Simulation summary

formula & symmetry & system & functional & result \\
\hline
cubic SrLaMnAlO$_6$ & #216 & - & r2SCAN+rVV10 & volume 11 Å³ per atom \\
orthorhombic YPd$_2$Si & #62 & - & PBEsol & formation energy -1.0 eV per atom \\
orthorhombic NaTl$_3$Ag$_2$Mg$_2$Hg$_2$S$_{10}$ & #21 & neutral V$_\text{Ag}$ & r2SCAN & change of the net moment by a vacancy 0.00 μB \\
tetragonal FeRuIrGe(100) slab & #129 & - & r2SCAN & surface energy 1.6 J/m² \\
orthorhombic Sr$_2$MgHfO$_5$ & #46 & - & HSEsol & volume 14 Å³ per atom \\
hexagonal Pd$_2$Ta$_5$Mo$_2$N$_6$ & #194 & - & HSE06 & theoretical band gap 0.0 eV \\
rhombohedral CuGeAsSe & #160 & - & r2SCAN & shear modulus 32 GPa; Young's modulus 82 GPa \\
orthorhombic CaPa$_3$N$_4$ & #65 & no spin & r2SCAN & volume 15 Å³ per atom \\